Computed values

r2SCAN+U with the gap of HSE06, with independent particles gives Rh2WO6 (P4_2/mnm) (gap: HSE06, wavelength: 334, period: 90, width: 27, height: 137) a film's refractive index n at 334 nm of 2.74 and a film's extinction coefficient k at 334 nm of 1.98.